With mBEEF, we obtain for Fe3Ni in R-3m an average DOS within approximately ±0.4 eV of the Fermi level of 0.657 states/eV per atom, a spin polarization around the Fermi energy of -56.09 % and a largest atomic spin magnetic moment of 2.776 μ_B.
With HISS, we obtain for Zr$_3$TaN$_2$ in No. 63 an average DOS within approximately ±0.4 eV of the Fermi level of 0.326 states/eV per atom.
With PBEsol, we obtain for Se substituting for P (site 1 of 3) in Zr2Co12P7 in P-6 (1 in 14) an average DOS within approximately ±0.4 eV of the Fermi level of 0.766 states/eV per atom, a total magnetization of the cell of 7.31 μ_B and a largest atomic spin magnetic moment of 0.520 μ_B.
Calculations on Co replacing Ru (Co$_{\mathrm{Ru}}$) in SrRu$_2$SiP in No. 107 (1 in every 10 substituted) with vdW-DF2 yield an average DOS within approximately ±0.4 eV of the Fermi level of 0.411 states/eV per atom.